Crystal & Space group & Functional & Electronic density of states near the Fermi level (within about 0.4 eV) [states/eV per atom] \\
\hline
ZrSc$_4$Mg & #123 & MS-B86bl & 1.387 \\